According to harmonic transition-state theory on optB88-vdW//rev-vdW-DF2, the reaction Rh(C2H4)2(acac)* → Rh(C2H4)2* + acac* on Rh(211) precovered with 1.7 acac per nm² (1.78 nm² cell, acac: acetylacetonate) (remark: the same calculation in rev-vdW-DF2 missed its lab check on clean surfaces' barriers; a lower path may have been missed; DFT didn't follow the whole path; may be too fast, as any rise to the separated fragments isn't counted) has a base-10 logarithm of the forward reaction rate constant in s⁻¹ at 200 °C of 8.5, a base-10 logarithm of the forward reaction rate constant in s⁻¹ at 300 °C of 9.5 and a base-10 logarithm of the forward reaction rate constant in s⁻¹ at 400 °C of 10.3.